Formula  Space group  Case  lab value  Functional  Result
MgTiRuSn  F-43m  -  -  r2SCAN  mass per unit volume 7.36 g/cm3; E_compound − E_competing phases 179 meV atom⁻¹; energy of cohesion 4.33 eV per atom
PdZr2Se2S4  R-3m  -  -  r²SCAN+rVV10  mass per unit volume 4.68 g/cm3; E_compound − E_competing phases 14 meV atom⁻¹; energy of cohesion 5.08 eV per atom
K2O  P4/nmm  -  K2O (Fm-3m): cohesive energy 189.2 kcal/mol (atomization energy per formula unit); K2O (phase not stated): density 2.32 g/cm³ (293 K, cubic)  r2SCAN  mass per unit volume 2.51 g/cm3; energy of cohesion 2.61 eV per atom
Ta2WH3  Cccm  -  -  r2SCAN  mass per unit volume 15.38 g/cm3; E_compound − E_competing phases 149 meV atom⁻¹; energy of cohesion 5.15 eV per atom; total DOS at the Fermi energy 0.36 per eV per atom
CaGe3Te4  R3m  -  -  r²SCAN+rVV10  mass per unit volume 5.45 g/cm3; E_compound − E_competing phases 52 meV atom⁻¹; energy of cohesion 3.53 eV per atom
K2S3  Cmc21  -  density 2.146 g/cm³ (X-ray density)  r2SCAN  mass per unit volume 2.13 g/cm3; E_compound − E_competing phases -23 meV atom⁻¹; energy of cohesion 3.06 eV per atom
ScNiAs  P-62m  -  -  r²SCAN+rVV10  mass per unit volume 6.58 g/cm3; E_compound − E_competing phases 39 meV atom⁻¹; energy of cohesion 5.13 eV per atom; total DOS at the Fermi energy 0.29 per eV per atom
NaNi2As2  R-3  -  -  r²SCAN+rVV10  mass per unit volume 4.83 g/cm3; energy of cohesion 3.71 eV per atom; total DOS at the Fermi energy 0.53 per eV per atom
MgO  Fm-3m  -  density 3570 kg/m³ (323 to 373 K)  r2SCAN  mass per unit volume 3.58 g/cm3; E_compound − E_competing phases -1559 meV atom⁻¹
ZrTaNi6  P-6m2  -  -  r2SCAN  mass per unit volume 10.48 g/cm3; E_compound − E_competing phases 11 meV atom⁻¹; energy of cohesion 5.58 eV per atom; total DOS at the Fermi energy 0.42 per eV per atom
Rb2LiPS4  C2/c  -  -  r2SCAN  mass per unit volume 2.51 g/cm3; energy of cohesion 3.47 eV per atom
K2LuSbSe4  P2/m  -  -  r²SCAN+rVV10  mass per unit volume 5.10 g/cm3; E_compound − E_competing phases 11 meV atom⁻¹; energy of cohesion 3.90 eV per atom
NaReN2  P63/mmc  -  -  r2SCAN  mass per unit volume 9.38 g/cm3; E_compound − E_competing phases -156 meV atom⁻¹
V3Re3OsSi  R-3m  -  -  r2SCAN  mass per unit volume 14.31 g/cm3; E_compound − E_competing phases 27 meV atom⁻¹; energy of cohesion 6.59 eV per atom; total DOS at the Fermi energy 0.33 per eV per atom
TaGe2  I4/mcm  -  TaGe2 (CrSi2 type, P6222): density 11.28 g/cm³ (pycnometric)  r²SCAN+rVV10  mass per unit volume 10.14 g/cm3; E_compound − E_competing phases 266 meV atom⁻¹; energy of cohesion 5.46 eV per atom; total DOS at the Fermi energy 0.56 per eV per atom
Nb2SeS3  P-3m1  -  -  r2SCAN  mass per unit volume 4.73 g/cm3; E_compound − E_competing phases 44 meV atom⁻¹; energy of cohesion 5.16 eV per atom; total DOS at the Fermi energy 0.58 per eV per atom
AuI2Br  P-421m  no spin  -  r²SCAN+rVV10  mass per unit volume 6.43 g/cm3; energy of cohesion 2.12 eV per atom
rutile MgF2  -  -  density 3.18 g/cm³ (Irtran 1), cohesive energy 5.08 eV per atom  r²SCAN+rVV10  mass per unit volume 3.21 g/cm3; E_compound − E_competing phases -3811 meV atom⁻¹; energy of cohesion 5.07 eV per atom
KHf3P4  R-3m  -  -  r2SCAN  mass per unit volume 6.83 g/cm3; energy of cohesion 5.37 eV per atom; total DOS at the Fermi energy 0.239 per eV per atom
LuHS  P4/nmm  -  -  r²SCAN+D4  mass per unit volume 8.13 g/cm3; E_compound − E_competing phases 91 meV atom⁻¹
beta-SnF2  P212121  -  SnF2 (C2/c): density 4.85 g/cm³ (293 K), cohesive energy 3.81 eV per atom (heats of formation)  r2SCAN  mass per unit volume 4.75 g/cm3; E_compound − E_competing phases -15 meV atom⁻¹; energy of cohesion 4.07 eV per atom
Zr2NiSi2  I4/mmm  -  -  r2SCAN  mass per unit volume 5.66 g/cm3; energy of cohesion 5.33 eV per atom; total DOS at the Fermi energy 0.652 per eV per atom
Li2Al5H  I-4m2  -  -  r2SCAN  mass per unit volume 2.11 g/cm3; energy of cohesion 3.03 eV per atom; total DOS at the Fermi energy 0.222 per eV per atom
Ti3SnH  P63/mmc  -  -  r2SCAN  mass per unit volume 6.04 g/cm3; E_compound − E_competing phases 44 meV atom⁻¹; energy of cohesion 4.33 eV per atom; total DOS at the Fermi energy 0.76 per eV per atom
YRuSi  P4/nmm  -  -  r2SCAN  mass per unit volume 6.30 g/cm3; E_compound − E_competing phases -29 meV atom⁻¹; energy of cohesion 5.91 eV per atom; total DOS at the Fermi energy 0.58 per eV per atom
SrPd2P2  P4/mmm  -  -  r2SCAN  mass per unit volume 6.73 g/cm3; E_compound − E_competing phases 21 meV atom⁻¹; energy of cohesion 4.24 eV per atom; total DOS at the Fermi energy 0.33 per eV per atom
RbHS  P4/nmm  -  -  r²SCAN+rVV10  mass per unit volume 2.89 g/cm3; E_compound − E_competing phases 26 meV atom⁻¹; energy of cohesion 2.98 eV per atom
Li2MnF5  C2/c  -  -  r²SCAN+U  mass per unit volume 3.24 g/cm3; E_compound − E_competing phases -1 meV atom⁻¹
La2IrPtP2  Imm2  spin-paired calculation  -  r2SCAN  mass per unit volume 9.58 g/cm3; total DOS at the Fermi energy 0.405 per eV per atom
SiCl2  Cmcm  -  -  r²SCAN+D4  mass per unit volume 1.73 g/cm3
Rb2KTiOF5  I4  -  -  r2SCAN  mass per unit volume 3.52 g/cm3; E_compound − E_competing phases -31 meV atom⁻¹; energy of cohesion 4.71 eV per atom
CaF2  Fm-3m  -  density 3.179 g/cm³ (single crystal, 298 K), cohesive energy 374 kcal/mol, or 5.41 eV per atom  r2SCAN  mass per unit volume 3.22 g/cm3; energy of cohesion 5.53 eV per atom